- bare θ-TaN(0001), ending in Ta, surface Ta atom (bonded to 3 N, and to F of the adsorbate; 0.1 Å above the adsorbate-free surface's top heavy atom; one of 5 alike) beside reacted MoF6 (split into F4Mo (on Ta) and 2 × F (on Ta)), coverage 1.12 per nm²: r2SCAN ΔSCF on r2SCAN+rVV10 geometries (remark: its lab check passed, but had no case like this; the surface is metastable, as it has a lower form; its calibration, in a metal, may not carry over; other products may be lower) Ta 4f7/2 core-level binding energy (CLBE, Fermi-level reference, aligned to one measured peak) 23.08 eV
- clean Ta(110), surface Ta atom (bonded to 10 Ta, and to C of the adsorbate; level with the adsorbate-free surface's top heavy atom) beside the adsorbed product of the step Et* → CH2=CH2* + H* (earlier: Et is adsorbed alone), coverage 0.81 per nm²: RPBE ΔSCF on r2SCAN+rVV10 geometries (remark: the product may have lower forms) Ta 4f7/2 core-level binding energy (CLBE, Fermi-level reference, aligned to one measured peak) 21.95 eV, ΔBE(Ta 4f7/2) vs. the substrate peak 0.39 eV
- Ta₂O₅ (amorphous, 4.7 surface OH per nm²), Ta atom (in C8H24N4Ta; bonded to 4 N, and to 2 O of the surface) of the adsorbed product of the step O-H* + Ta(NMe2)5 → O-Ta(NMe2)4* + HNMe2, coverage 0.79 per nm²: r2SCAN ΔSCF on r2SCAN+rVV10 geometries (remark: its lab check passed, but had no case like this; one small patch, and a learned potential made the glass; the surface is metastable, as it has a lower form; its calibration, in a metal, may not carry over; the product may have lower forms; less sure for a transition metal in a compound) Ta 4f7/2 binding energy (referenced to the vacuum level of the adsorbate-free surface, calibrated to one measured line) 29.37 eV